Computed values

r2SCAN gives the point defect Mo_i in orthorhombic HfO2 (space group #29) a Bader charge of the Mo atom in charge state +6 of 2.79 e, a Bader charge of the Mo atom in charge state +5 of 2.51 e, a Bader charge of the Mo atom in charge state +4 of 2.18 e, a Bader charge of the Mo atom in charge state +3 of 1.82 e, a Bader charge of the Mo atom in charge state +2 of 1.41 e and a Bader charge of the Mo atom in charge state +1 of 1.11 e.